First-principles data

rev-vdW-DF2 gives a two-dimensional (2D) nanosheet of Ta3Te2 (I4/mmm) (1 layer) (remark: doubtful: it includes the strain energy of another functional's geometry) a formation energy of -0.10 eV/atom. PET-OMat-S (machine-learned potential) gives Ti2VSi3 (Amm2) a formation energy of -0.49 eV/atom. HSE06 hybrid DFT gives Pd3AuP8 (R-3) a formation energy of -0.33 eV/atom. AM05 gives rosiaite-type lead metaantimonate a formation energy of -1.37 eV/atom. TM predicts that BaMgBiF (P4/nmm) (remark: doubtful: it includes the strain energy of another functional's geometry) has a formation energy of -1.94 eV/atom. vdW-DF3-opt1 predicts that Ca2MgSe3 (Immm) (remark: doubtful: it includes the strain energy of another functional's geometry) has a formation energy of -1.83 eV/atom. r2SCAN+SOC predicts that Ti5Se4 (I4/m) (remark: doubtful: it includes the strain energy of another functional's geometry) has a formation energy of -1.19 eV/atom. WC gives ScTiCo4Ga6 (Amm2) a formation energy of -0.39 eV/atom.